Within r2SCAN+rVV10, the etch step (*O)2SiF2 + Cl2(g) → (*O)SiClF2 + *OCl (Cl2 breaking the Si-O back bond) on hydroxylated (0001) surface of α-quartz SiO2 with 9.7 geminal Si-OH groups per nm² (lateral cell size: 1.44 nm²) (remark: a ligand bridges two atoms, which the equation doesn't show) is found to have a theoretical post-reaction thin-slab bandgap (products adsorbed, surface states included) of 4.44 eV.
Within HSE06-D3(BJ)//r2SCAN+rVV10, the etch step F2(g) → F (on a further Si) + F (on the site's neighbour Si and a further Si), with the surface's Si-Si parted (the first reaction of F2 near the C-Si back bond of (*Si)2CF2; once the site has reacted with 1 F2; C in place of the reacting Si atom) on Si(100)-(2×1), with one F on each dimer atom (1.18 nm² cell) (remark: its k-points omit Γ, so the gap may be too wide) is found to have a theoretical band gap of the thin slab before the reaction step, including surface states of 1.92 eV, a vacuum-referenced highest occupied eigenvalue of the slab prior to the step of -7.17 eV, an energy of the lowest unoccupied state of the initial slab, referenced to vacuum of -5.25 eV and a theoretical post-reaction thin-slab bandgap (products adsorbed, surface states included) of 1.73 eV.